{"compound": "Tl₂Pd₃Se₂", "space_group": "R3̄m", "method": "DFT (r2SCAN)", "enthalpy of formation [eV atom⁻¹]": -0.40}
{"compound": "Fe4CrO8", "space_group": "C2/m", "method": "r²SCAN+U", "theoretical energy band gap [eV]": 0.21}
{"compound": "BaIn2Te4", "space_group": "Cccm", "method": "HSEsol", "theoretical Eg (direct) [eV]": 1.83, "theoretical band gap with SOC [eV]": 1.39, "density ρ [g/cm³]": 5.65, "formation energy ΔEcp relative to the most competing phases [meV/atom]": -62}
{"compound": "Nd3Pt4Al4", "space_group": "Immm", "method": "DFT (PBE)", "density ρ [g/cm³]": 9.88, "DOS(EF) [per eV per atom]": 0.50}
{"compound": "HfScAcBaO₆", "space_group": "P2₁", "method": "DFT (r2SCAN)", "mean atomic volume [Å³ per atom]": 14.2}
{"compound": "Ni₂K₈Se₂Cl₇", "space_group": "I4/mmm", "method": "DFT (PBE)", "theoretical energy band gap [eV]": 0.00}
{"compound": "Co₂Ag₃F₇", "space_group": "Cm", "method": "r²SCAN+U", "density ρ [g/cm³]": 6.13, "formation energy ΔEcp relative to the most competing phases [meV/atom]": 18}
{"compound": "Li9BN4", "space_group": "C2/m", "method": "DFT (r2SCAN)", "density ρ [g/cm³]": 1.60, "formation energy ΔEcp relative to the most competing phases [meV/atom]": 34, "cohesive energy (E_coh) [eV atom⁻¹]": 3.46}